Simulation summary

## Na2PdC2 (P-3m1), -2% biaxial strain in the (0001) plane
PET-OMat-S (machine-learned potential) results
E_strain: 3.444 meV per atom
average in-plane stress (σxx + σyy)/2 (tensile > 0): -1.512 GPa

## Ge3SiO8 (Immm), -3.6% uniaxial strain along [100]
rigid-ion Morse (force field) results
E_strain: 19.02 meV per atom
σ (uniaxial, tension positive): -19.11 GPa

## monoclinic SnGeSi₂O₈ (C2, No. 5), ε_biax = -3% in the (001) plane
PET-MAD-S 1.6 (machine-learned potential) results
E_strain: 3.377 meV per atom
average in-plane stress (σxx + σyy)/2 (tensile > 0): -1.197 GPa

## cubic ZnTe (F4̄3m, No. 216), ε_biax = +1% in the (001) plane
bond-order (force field) results
E_strain: 1.078 meV per atom
average in-plane stress (σxx + σyy)/2 (tensile > 0): 0.622 GPa